Computed values

Calculations on Sn2Ge3Se4Te [Cm] with HSE06 yield a lattice constant a of 14.65 Å, a lattice constant b of 4.089 Å, a lattice constant c of 10.18 Å, a density of 5.677 g/cm³, a mean distance to the nearest neighbour of 2.690 Å and a β of the conventional cell of 120.4 °.
Calculations on the Pb_{Sr} defect (site 3 of 3) in tetragonal Bi3 O2 Sr7 [I4/mmm] (substitution level 1/14) with r²SCAN yield a lattice constant a of 5.068 Å and a mean distance from the doped site to its 2 nearest neighbours of 2.635 Å.
Calculations on the N_{O} defect (site 1 of 4) in monoclinic As2 Li1 O7 Sc1 [C2] (substitution level 1/21) with r²SCAN yield a lattice constant a of 6.811 Å, a lattice constant b of 8.569 Å, a lattice constant c of 4.875 Å, a mean distance from the doped site to its 2 nearest neighbours of 1.811 Å and a change in volume per atom of 0.588 %.
With r²SCAN, we obtain for the Mn_{Cu} defect in cubic copper(I) tetracyanoborate [P4̄3m] (substitution level 1/4) a lattice constant a of 5.405 Å, a mean distance from the doped site to its 4 nearest neighbours of 1.987 Å and a change in volume per atom of 1.119 %.
With r²SCAN, we obtain for the Pb_{Ba} defect in cubic Ba2 O6 Sn1 Ti1 [Fm3̄m] (substitution level 1/8) a lattice constant a of 8.110 Å, a mean distance from the doped site to its 12 nearest neighbours of 2.854 Å and a change in volume per atom of -0.510 %.
Calculations on tetragonal Al2 Si1 Te1 [I4̄2d] with HSE06 yield a lattice constant a of 5.951 Å, a lattice constant c of 11.91 Å, a density of 3.303 g/cm³, a mean distance to the nearest neighbour of 2.509 Å and a shortest distance between two atoms of 2.432 Å.
With r²SCAN, we obtain for the Si_{Ga} defect (site 2 of 3) in monoclinic As5 Ga3 In3 P1 [Cm] (substitution level 1/9) a lattice constant a of 15.35 Å, a lattice constant b of 4.148 Å, a lattice constant c of 9.848 Å, a mean distance from the doped site to its 4 nearest neighbours of 2.408 Å and a change in volume per atom of 0.380 %.
Calculations on the Cu_{Co} defect (next to 8 Co and 4 Ir) in tetragonal Co5 Ir3 [I4/mmm] (substitution level 1/20) with r²SCAN yield a lattice constant a of 5.269 Å, a lattice constant c of 7.224 Å, a mean distance from the doped site to its 12 nearest neighbours of 2.636 Å and a change in volume per atom of 0.195 %.
Calculations on tetragonal Ba1 Bi1 P2 Pd4 [P4/mmm] with r²SCAN yield a lattice constant a of 4.188 Å and a lattice constant c of 9.778 Å.
Calculations on the Ir_{Mg} defect in wurtz-stannite MgCu₂SiS₄ (substitution level 1/4) with HSE06 yield a lattice constant a of 7.651 Å, a lattice constant b of 6.348 Å, a lattice constant c of 6.165 Å, a mean distance from the doped site to its 4 nearest neighbours of 2.348 Å and a change in volume per atom of -1.361 %.
Calculations on monoclinic Cu1 P3 Si2 [Cm] with r²SCAN yield a lattice constant a of 6.432 Å, a lattice constant b of 11.03 Å, a lattice constant c of 3.683 Å, a density of 3.296 g/cm³, a mean distance to the nearest neighbour of 2.235 Å and a mean distance from Cu to its 4 nearest neighbours of 2.260 Å.
With r²SCAN, we obtain for tetragonal In4 Sb3 Se1 [I4̄2m] a lattice constant a of 6.568 Å and a lattice constant c of 13.01 Å.